First-principles data

crystal; space group; system; method; result
PdCo2Pt5Ni2; P2/m; -; r2SCAN; "unit cell dimension a 4.610 Å; unit cell dimension b 2.707 Å; cell length c 11.03 Å; ρ 16.00 g/cm3; average distance from each atom to its closest neighbor 2.624 Å; conventional unit-cell parameter β 96.67 °"
ZnPd3Sc2Si4; P-4m2; -; vdW-DF3-opt1; density of states N(E) averaged over approximately EF ± 0.2 eV 0.313 states/eV per atom
Ge3Cl2Br4; P-3m1; +3.6% biaxial strain in (0001), no Poisson relaxation; B3PW91; calculated direct band gap 3.652 eV
ZrSrTeO6; P312; under an applied pressure of 6 GPa; TPSS; "harmonic mean of the directional hole effective masses 6.336 m_0; median photon energy of the optical transitions 9.106 eV"
Pb5MgSe3Te3; P3m1; -3% biaxial strain in the (11-20) plane; r2SCAN; mean atomic volume 29.6 Å^3/atom
LaPtSbO6; P-31m; -; r2SCAN; mean atomic volume 14.1 Å^3/atom
Hg2MgSTe2; I-4m2; -0.5% biaxial strain in the (110) plane; HSE06; strain perpendicular to the (110) plane 0.671 %
GaTi4C2O; P-6m2; -; r2SCAN+rVV10; heat of formation -1.47 eV per atom
ilmenite-type TiNiO3; -; R-3-type order, 25% pairs of dissimilar atoms; HSE06; calculated E_gap 3.90 eV
Hg2Pb5Se2Te5; R3m; -; GFN1-xTB (tight binding); mean atomic volume 28.1 Å^3/atom
CuO; P4_2/mmc; +1.5% (110) biaxial strain; PBEsol; calculated E_gap 0.00 eV
Pd2Si; Fm-3m; -; r2SCAN; lowest zone-center optical phonon frequency (negative if imaginary) 188.4 cm-1
Mo4SiC2P; P-6m2; -; PBEsol; mean atomic volume 12.5 Å^3/atom
AlInB2P4; I-42m; -; HSE06; electron effective mass 0.45 m_0
Y2Ag; P-62m; at 4 GPa; r2SCAN; mean atomic volume 25.9 Å^3/atom
AlLuB2O6; R-3; -; r2SCAN; bulk modulus B0 191 GPa